Calculated properties

compound, method, shortest bond from adsorbate C to surface Rh [Å], longest C-C bond length within the adsorbate [Å]
CCCCC on Rh(211), rev-vdW-DF2, 1.97, 1.47